compound; space group; system; theory; remark; result
ZnAl2; P-3m1; (10-10) surface, 14.5 Å film; PBE+D3; -; D(E) averaged from about 0.2 eV below to about 0.2 eV above EF 0.335 states/eV per atom
CdMgScSr; -; (110) film, ca. 8 Å thick; LDA; -; D(E) averaged from about 0.2 eV below to about 0.2 eV above EF 1.242 states/eV per atom
AlGaPSb; R3m; -; GGA-PBEsol; doubtful; D(E) averaged from about 0.2 eV below to about 0.2 eV above EF 0.034 states/eV per atom
S4TiV; P2/m; sheet, 2 monolayers; PBE+D3(BJ); -; D(E) averaged from about 0.2 eV below to about 0.2 eV above EF 0.560 states/eV per atom
L10 AuPd; -; (110) slab, d_slab = 12.0 Å; GGA-PBEsol; doubtful; D(E) averaged from about 0.2 eV below to about 0.2 eV above EF 0.710 states/eV per atom
MoSiC2; P63mc; -; r²SCAN; -; "D(E) averaged from about 0.2 eV below to about 0.2 eV above EF 0.305 states/eV per atom; isotropic shear modulus μ (Hill approximation) 109.8 GPa; polycrystalline Young's modulus (Hill) 283.2 GPa; elastic modulus C11 386.2 GPa; elastic modulus C12 157.9 GPa; elastic modulus C13 118.0 GPa"
VWCN; R3m; -; GGA-PBE; -; "D(E) averaged from about 0.2 eV below to about 0.2 eV above EF 0.442 states/eV per atom; mean Fermi speed 4.583 10⁵ m/s"
γ-CuTi; P4/nmm; (100) slab, d_slab = 7.8 Å; LDA; -; D(E) averaged from about 0.2 eV below to about 0.2 eV above EF 0.926 states/eV per atom
Ge2Si4W3; -; (100) film, ~12 Å thick ({112} of the parent tetragonal lattice), outermost Si replaced by V; GGA-PBE; -; D(E) averaged from about 0.2 eV below to about 0.2 eV above EF 0.468 states/eV per atom
RhSi; P21/c; (001) surface, 10.2 Å film; RPBE; -; D(E) averaged from about 0.2 eV below to about 0.2 eV above EF 0.327 states/eV per atom
AlSb; Cmcm; (100) slab, d_slab = 5.5 Å; PBE+D4+SOC; doubtful; D(E) averaged from about 0.2 eV below to about 0.2 eV above EF 0.469 states/eV per atom
Au2InGa2; P63/mmc; (0001) surface, 12.8 Å film; GGA-PBEsol; -; D(E) averaged from about 0.2 eV below to about 0.2 eV above EF 0.353 states/eV per atom
TiPdSi2; Pmn21; (100) surface, 3.9 Å film; GGA-PBE; -; D(E) averaged from about 0.2 eV below to about 0.2 eV above EF 0.682 states/eV per atom
SeTi; Pnma; (001) slab, d_slab = 9.4 Å; LDA; -; D(E) averaged from about 0.2 eV below to about 0.2 eV above EF 1.181 states/eV per atom
AuPdSn2; P-3m1; (11-20) slab, d_slab = 8.3 Å; GGA-PBE; doubtful; D(E) averaged from about 0.2 eV below to about 0.2 eV above EF 0.499 states/eV per atom
C3Ge2Si4Sn; R3m; (11-20) slab, d_slab = 7.0 Å; WC; -; D(E) averaged from about 0.2 eV below to about 0.2 eV above EF 0.209 states/eV per atom
CaCoNiP2; I-4m2; -; PW91; -; D(E) averaged from about 0.2 eV below to about 0.2 eV above EF 0.733 states/eV per atom
CeCoFeP2; I-4m2; (100) slab, d_slab = 7.5 Å; GGA-PBE; doubtful; D(E) averaged from about 0.2 eV below to about 0.2 eV above EF 1.310 states/eV per atom
L12 PtNi3; Pm-3m; (111) surface, 6.3 Å film; PW91; doubtful; D(E) averaged from about 0.2 eV below to about 0.2 eV above EF 1.808 states/eV per atom
IrRh2; P-3m1; (11-20) surface, 4.1 Å film; GGA-PBE; -; D(E) averaged from about 0.2 eV below to about 0.2 eV above EF 2.073 states/eV per atom
zincblende BiGa; -; (110) slab, d_slab = 6.7 Å; RPBE; -; D(E) averaged from about 0.2 eV below to about 0.2 eV above EF 0.160 states/eV per atom
CuBiOTe; P4/nmm; -; LDA; doubtful; D(E) averaged from about 0.2 eV below to about 0.2 eV above EF 0.105 states/eV per atom
AuBi2; Fm-3m; (111) surface, 8.2 Å film; GGA-PBEsol; -; D(E) averaged from about 0.2 eV below to about 0.2 eV above EF 0.444 states/eV per atom
IrO2; P42/mnm; (110) surface, 12.8 Å film; GGA-PBE; -; D(E) averaged from about 0.2 eV below to about 0.2 eV above EF 0.639 states/eV per atom